## (10-10) AlAg5 surface in P-3m1, 10.0 Å film
r2SCAN results
surface energy γ: 0.99 J m-2

## lanthanum niobate in I4_1/a, Ga substitutional on Nb (Ga_Nb), 1 in 8
HSE06 results
total magnetization of the cell: 2 μ_B
highest spin moment of any atom: 0.414 μ_B

## Al2NiRh in Fm-3m
PET-OMat-S (machine-learned potential) results
K_0: 171 GPa

## (311) Ag3Pt surface in Pm-3m, 6.0 Å film
r2SCAN results
N(E) within ~0.2 eV of E_F: 0.287 states/eV per atom

## Zr3SiN in Cmcm, (100) surface, 5.1 Å film
r2SCAN+SOC results
surface energy γ: 2.32 J m-2

## WCoP2 in P6_3/mmc, Al substitutional on Co (Al_Co), 1 in 8
r2SCAN results
N(E) within ~0.4 eV of E_F: 0.377 states/eV per atom

## Sb2S2Te in R-3m, sheet, 1 layer
rev-vdW-DF2 results
ionization potential: 6.13 eV

## Cu2AgI4 in I-4, neutral Ag antisite on the Cu site (Ag_Cu) (site 1 of 2), 35-atom cell, from the pure elements
MACE-MPA-0 (machine-learned potential) results
E_form: 0.00 eV

## AgBO2 in C2/c, (001) surface, 3.8 Å film
PBEsol results
electron affinity χ: 3.55 eV

## (10-10) PdGdSb surface in P6_3mc, 11.8 Å film
r2SCAN results
total magnetic moment per atom: 2.34 μB per atom

## Sr2AsCl in R-3m, (11-20) surface, 8.9 Å film
LDA results
surface energy γ: 0.87 J m-2

## (001) Al2GaCa surface in Pnma, 11.3 Å film
r2SCAN+rVV10 results
remark: doubtful
N(E) within ~0.2 eV of E_F: 0.395 states/eV per atom

## Zn2BeMgO4 in I-42m, neutral Be antisite on the Zn site (Be_Zn), 40-atom cell, from the pure elements
PBEsol results
E_form: -2.18 eV

## Mg5LaBaSi3 in Imm2
r2SCAN results
theoretical density: 3.330 g/cm3
average nearest-neighbor distance: 2.800 angstrom
a-axis lattice constant: 6.390 angstrom
b: 6.390 angstrom
unit-cell parameter c: 23.55 angstrom
average nearest-neighbor distance around La (CN = 12): 3.482 angstrom

## ZnCs2Si in Cmcm
r2SCAN results
hole conductivity effective mass (directional harmonic mean): 0.623 m_0

## Pd8Pt4ZrHf3 in I4/mmm
r2SCAN results
mean atomic volume: 15.9 Å³ per atom

## NbTaAl2O8 in P2
PBEsol results
formation energy per atom: -2.98 eV/atom

## Heusler GaMnCo2
HSE06 results
N(E) within ~0.4 eV of E_F: 0.329 states/eV per atom
spin polarization near the Fermi level: -24.16 %
highest spin moment of any atom: 3.998 μ_B
experiment: ordered moment = 3 μB (L21, for Mn)

## NiSc7Cl12 in R-3, Ca substitutional on Sc (Ca_Sc) (next to 6 Cl), 1 in 14
SOGGA11 results
remark: doubtful: it includes the strain energy of another functional's geometry
substitution energy E_sub: -1.68 eV

## (010) Al2Cs2P2S surface in C2/m, 9.9 Å film
WC results
theoretical direct gap E_g,dir: 1.679 eV

## AuRuNb in Cmcm, neutral Au antisite on the Nb site (Au_Nb), 36-atom cell
HSE06 results
N(E) within ~0.4 eV of E_F: 0.331 states/eV per atom

## TiTa2Mo6 in P-31m, (11-20) surface, 7.7 Å film
HSE12s results
N(E) within ~0.2 eV of E_F: 0.707 states/eV per atom

## SnPdSe4 in C2/m
HSE06+D3 results
average layer spacing d_avg: 5.722 angstrom

## NiHf5 in P2/m
r2SCAN results
N(E) within ~0.4 eV of E_F: 1.052 states/eV per atom